Calculated properties

Formula  Space group  System  observed  Method  Remark  Result
orthorhombic ZrNb2C3  No. 71  -  -  r2SCAN meta-GGA  100% if the elements aren't told apart  area fraction of the dominant facet family in the Wulff shape 67 %
rhombohedral Sc12V8C19  No. 166  -  -  r2SCAN meta-GGA  -  mass per unit volume 4.41 g/cc; energy above the convex hull of competing phases 11 meV atom⁻¹; E_coh 6.54 eV atom⁻¹; N(E_F) 0.31 per eV per atom
monoclinic MgZnGaSbN4  No. 7  -  -  r2SCAN meta-GGA  -  V/N 13 Å^3/atom
monoclinic Li2Ta5Ru3Ir3Al2Sn3 (201)  No. 5  -  -  r2SCAN meta-GGA  may be polar  E_surf 2.3 J m⁻²
orthorhombic Y2AlSi2 (011)  No. 71  -  -  r2SCAN meta-GGA  -  E_surf 1.3 J m⁻²
rhombohedral NdMo6O2S6  No. 148  -  -  r2SCAN meta-GGA  -  V/N 17 Å^3/atom
triclinic Rb2GeBr4  No. 2  -  -  r2SCAN meta-GGA  -  mass per unit volume 3.31 g/cc; E_coh 2.90 eV atom⁻¹
orthorhombic Sc5Ir4Ga (100)  No. 65  -  -  r2SCAN meta-GGA  -  E_surf 1.8 J m⁻²
triclinic NiSe2O7  No. 2  -  -  r2SCAN+U+rVV10  -  V/N 14 Å^3/atom
Mn2Ni3Ga  P63/mmc  (20-23) surface  -  r2SCAN meta-GGA  -  E_surf 2.0 J m⁻²
cubic double perovskite strontium aluminum tantalate  -  -  -  G0W0 with the Bethe-Salpeter equation (from r2SCAN)  -  theoretical E_g^opt (G0W0+BSE) 5.14 eV; lowest direct excitonic transition energy from G₀W₀ and the Bethe–Salpeter equation 5.14 eV; theoretical excitonic binding energy entering the optical bandgap 0.84 eV
tetragonal Na2LaInPb4  No. 139  -  -  r2SCAN+rVV10  -  rigidity modulus 17 GPa; elastic modulus (E) 45 GPa
triclinic Cs7KZr4Ti6Ge6O35Te  No. 1  -  -  r2SCAN meta-GGA  -  mass per unit volume 4.31 g/cc; energy above the convex hull of competing phases 45 meV atom⁻¹; E_coh 5.69 eV atom⁻¹
hexagonal boron trioxide  No. 176  -  B2O3 (phase not stated): formation enthalpy = -1273 kJ/mol (298 K)  r2SCAN meta-GGA  -  formation energy from the elements -2.5 eV atom⁻¹
Ta2Nb3C4  C2/m  (001) surface  -  r2SCAN meta-GGA  -  work function φ 3.6 eV
AlSbO4  Pna21  -  -  G₀W₀@r2SCAN  -  theoretical difference between the direct and fundamental G0W0 band gaps without excitonic effects 0.00 eV
monoclinic tribarium tungstate  No. 14  -  -  r2SCANh  -  V/N 17 Å^3/atom
LiAsTeO6  P42nm  -  -  r2SCAN+rVV10  -  V/N 10 Å^3/atom
monoclinic HgMnTe3O12  No. 3  -  -  r2SCAN meta-GGA  -  highest magnetic moment on any atom 2.44 μ_B; μ_0M_s 0.00 T; energy gain of the FM state over the most stable alternative spin configuration -1 meV per magnetic atom
A15 Mo3Ge (100)  -  slab: large  -  RPBE  -  energy of hydrogen adsorption with the revised Perdew–Burke–Ernzerhof (RPBE) functional -0.72 eV; energy of nitrogen adsorption with the revised Perdew–Burke–Ernzerhof (RPBE) functional -1.10 eV; RPBE adsorption energy of H relative to that of N 0.38 eV
MnO2  Fd-3m  -  -  r2SCAN+U  -  magnetic moment 1.0 μ_B/atom
orthorhombic Ba3Ag2O5  No. 61  -  -  HSE06 hybrid DFT  -  theoretical bandgap 1.6 eV
trigonal molybdenum sulfide selenide  No. 164  -  -  r2SCAN+rVV10  -  rigidity modulus 29 GPa; elastic modulus (E) 74 GPa
tetragonal K2Sr3Ti4O11F2  No. 139  -  -  r2SCAN+rVV10  -  formation energy from the elements -3.4 eV atom⁻¹
tetragonal SrPbTe2  No. 141  gap: HSE06, wavelength: 589, thickness: 500  -  r2SCAN+rVV10 with independent particles and HSE06's gap  -  spread of the absorption onset energy E_onset between polarisations 0.16 eV; absorption coefficient at 589 nm 13.96 per μm; theoretical maximum solar cell efficiency for a film 500 nm thick 22.0 %; independent-particle electronic dielectric constant 10.80
trigonal ScHf2Ge4VSe12  No. 143  -  -  r2SCAN+rVV10  -  formation energy from the elements -0.9 eV atom⁻¹
trigonal In2SbSeS  No. 164  -  -  r2SCAN+rVV10  -  rigidity modulus 16 GPa; elastic modulus (E) 39 GPa
rhombohedral Pd2CuAg (10-17)  No. 166  -  -  r2SCAN+rVV10  -  E_surf 1.8 J m⁻²
rhombohedral ZnBe4PoTe4  No. 160  -  -  r2SCAN+rVV10  -  mass per unit volume 5.67 g/cc; energy above the convex hull of competing phases 41 meV atom⁻¹; E_coh 3.35 eV atom⁻¹
orthorhombic Ac4PoTe5  No. 26  -  -  r2SCANh  -  magnetic moment 0.0 μ_B/atom
trigonal Ta8C7 (0001)  No. 164  -  -  r2SCAN meta-GGA  -  carbon adsorption energy calculated with the r²SCAN functional 1.27 eV
orthorhombic HfTiTa2Mo2Pb2  No. 65  -  -  DFT (PBEsol)  -  mass per unit volume 12.32 g/cc; energy above the convex hull of competing phases 88 meV atom⁻¹; N(E_F) 0.85 per eV per atom